Computed values

[r2SCAN] YbGeP2 [P3m1, no. 156], P = 4 GPa: volume = 20 Å³ per atom
[PBE] beta-NbNO: hole mass (harmonic mean over directions) = 1.224 m_e
[PBEsol+U] Cd3SnS2Se2 [P3m1]: mean electron effective mass = 0.21 electron masses
[HSE06@PBE] kyawthuite (BiSbO4), under biaxial strain of +2% in the (001) plane (remark: doubtful: the k-points may have missed a band edge, or a crossing of bands): calculated band gap = 4.1 eV
[PBEsol] CoPt2Fe intermetallic [R-3m, no. 166]: lattice constant a = 2.675 Å
[SevenNet-0 (machine-learned potential)] TiVGe2 [Pmm2] (remark: doubtful: it relaxed to a cell whose proportions differ from the given one's by over 8%): formation energy = -0.4 eV per atom
[LDA] bismuth vanadium sulfide (BiVS4) [P2/m, no. 10]: density of states within about 0.2 eV of the Fermi level = 0.362 states/eV per atom
[PBEsol] Co2Cu2Al intermetallic [Imm2, no. 44], -1% axial strain in the [100] direction: volume = 11 Å³ per atom